Calculated properties

When the Li-Pt-Ga compound LiPtGa2 [Fm-3m, cubic] is calculated with r2SCAN meta-GGA (remark: −1.30 eV on another face), the S adsorption energy (r2SCAN) is -1.994 eV.